DFT results

Lithium at the zinc position (Li_Zn) in ordered Cu₂Cd₀.₅Zn₀.₅SnS₄ (P-42m, no. 111) (under the most favorable growth conditions for the defect) was studied in r²SCAN with HSE06 band edges, where its formation energy E_f of the defect with charge 0 for a Fermi level at the top of the valence band equals 0.73 eV and its formation energy E_f of the defect with charge -1 for a Fermi level at the top of the valence band equals 0.80 eV.